DFT results

Within DFT-r2SCAN, a neutral Ge vacancy (next to 2 Ge and 2 Sn) in orthorhombic ordered Sn0.5Si0.125Ge0.375 (Pmm2) (32 atoms/cell) is found to have a mean outward shift of the defect site's first shell of neighbours of -0.511 Å and a largest shift of a host atom of 2.083 Å.
Au substituting for Mg in tetragonal magnesium acetylide (P4_2/mnm) (1-in-16 replacement) was studied in DFT (LDA), where its net spin moment of the cell equals 0.994 μB and its largest spin moment on one atom equals 0.394 μB.
Within DFT-HSE06, a neutral Al vacancy (site 2 of 3) in tetragonal Al4Ba2Ga3Mg (P-4m2) (30 atoms/cell) is found to have a density of states within about 0.4 eV of the Fermi level of 0.248 states/eV per atom.
I substituting for Te in triclinic Ag2S3SnTeZn (P1) (1-in-5 replacement) was studied in DFT-PBEsol, where its substitution energy equals -0.2 eV.